Calculated properties

DFT (r2SCAN) run on Mn₃CrS₆ (space group R3̄, rhombohedral), at 600 kelvin finished: frequency below which heat is carried in 100 nm grains (50%) = 66 cm-1, frequency below which heat is carried in 100 nm grains (90%) = 186 cm-1
r2SCAN+rVV10 run on KScTeSe (space group R3m, rhombohedral), at 600 kelvin finished: frequency below which heat is carried in 100 nm grains (50%) = 69 cm-1, frequency below which heat is carried in 100 nm grains (90%) = 147 cm-1